Within r²SCAN+rVV10, ZrRuF8 [P21/c] is found to have a density of 4.78 g/cm³, an energy above competing phases of 56 meV/atom and a cohesive energy of 4.94 eV/atom.